[HSE06 + SOC] MgZn4Te5 [No. 156], holes: highest power factor over relaxation time (300 K) = 3.2 ×10¹⁰ W/(m K² s), highest power factor over relaxation time (600 K) = 9.2 ×10¹⁰ W/(m K² s)
[r²SCAN + SOC] C6H18O8P2Zn [No. 15], holes: highest power factor over relaxation time (300 K) = 31 ×10¹⁰ W/(m K² s), highest power factor over relaxation time (900 K) = 32 ×10¹⁰ W/(m K² s)
[HSE06 + SOC] L-antimony(III) oxyfluoride, electrons: highest power factor over relaxation time (with a coefficient of at least 100 microvolt per K, 600 K) = 27 ×10¹⁰ W/(m K² s)
[HSE06 + SOC] Bi4Te3S3 [No. 160], electrons: highest power factor over relaxation time (with a coefficient of at least 100 microvolt per K, 900 K) = 4.6 ×10¹⁰ W/(m K² s)
[HSE06 + SOC] ScGaS3 [Pnma], holes: highest power factor over relaxation time (300 K) = 13 ×10¹⁰ W/(m K² s)
[HSE06 + SOC] Ba3Sc(CO3)F7 [Cmcm], electrons (remark: The electrons are so heavy that they may hop rather than move in bands, which the calculation assumes): highest power factor over relaxation time (900 K) = 2.9 ×10¹⁰ W/(m K² s)
[HSE06 + SOC] Cu2HgGeTe2S2 [No. 42], holes: highest power factor over relaxation time (300 K) = 15 ×10¹⁰ W/(m K² s), highest power factor over relaxation time (600 K) = 39 ×10¹⁰ W/(m K² s), highest power factor over relaxation time (900 K) = 59 ×10¹⁰ W/(m K² s)
[r²SCAN + SOC] Cd5TeSe4 [No. 156], holes (remark: The undoped crystal's own electrons and holes change the coefficient by 10 μV/K or more up to 10¹⁹ per cm³ at 600 K and up to 10¹⁹ at 900 K, and the second set's often at heavier doping and lower temperature too. Those values, of which some even have their sign reversed, hang on the gap, and on giving electrons and holes the same relaxation time. r2SCAN usually makes a gap too narrow. HSE06 gives these bands a gap of 0.58 eV): highest power factor over relaxation time (300 K) = 1.4 ×10¹⁰ W/(m K² s), highest power factor over relaxation time (600 K) = 3.5 ×10¹⁰ W/(m K² s), highest power factor over relaxation time (900 K) = 6.2 ×10¹⁰ W/(m K² s)
[HSE06 + SOC] Mg5Te4Se [No. 156], electrons: highest power factor over relaxation time (300 K) = 1.6 ×10¹⁰ W/(m K² s), highest power factor over relaxation time (600 K) = 3.0 ×10¹⁰ W/(m K² s), highest power factor over relaxation time (900 K) = 4.4 ×10¹⁰ W/(m K² s)
[HSE06 + SOC] NaHF2 [R-3m], holes: highest power factor over relaxation time (300 K) = 36 ×10¹⁰ W/(m K² s), highest power factor over relaxation time (600 K) = 47 ×10¹⁰ W/(m K² s), highest power factor over relaxation time (900 K) = 44 ×10¹⁰ W/(m K² s)
[r²SCAN + SOC] Ca4MgSi2N6 [No. 70], electrons: highest power factor over relaxation time (900 K) = 44 ×10¹⁰ W/(m K² s)
[r²SCAN + SOC] MgP2 [No. 64], holes (remark: The undoped crystal's own electrons and holes change the coefficient by 10 μV/K or more up to 10¹⁸ per cm³ at 900 K, and the second set's often at heavier doping and lower temperature too. Those values hang on the gap, and on giving electrons and holes the same relaxation time. r2SCAN usually makes a gap too narrow. HSE06 gives these bands a gap of 1.30 eV): highest power factor over relaxation time (with a coefficient of at least 100 microvolt per K, 600 K) = 16 ×10¹⁰ W/(m K² s)